crystal, case, method, remark, result
gas-phase oxidative addition CuCp + CH3CH2I → Cu(C2H5)CpI, -, ωB97X-D3(BJ), "a species has a lower, rearranged form", product C-I distance for the bond that was broken 3.27 angstrom; Mayer bond order (MBO) of the cleaved C–I bond in the product 0.05; Cu-C distance in the product (new bond) 1.96 angstrom; MBO of the newly formed Cu–C bond in the product 0.81; Cu-I distance in the product (new bond) 2.43 angstrom; MBO of the newly formed Cu–I bond in the product 0.96
reactant complex for gas-phase oxidative addition of CH3CH2I to Ni(PF3)3 to give Ni(C2H5)I(PF3)3, singlet state, ωB97X-V, -, C–I separation for the bond that undergoes scission in the reaction 2.14 angstrom; carbon-iodine bond order from Mayer analysis for the bond that the reaction breaks 1.00; r_Ni–C (bond formed during the reaction) 3.73 angstrom; MBO(Ni–C) for the bond formed during the reaction 0.00; r_Ni–I (bond formed during the reaction) 2.58 angstrom; MBO(Ni–I) for the bond formed during the reaction 0.50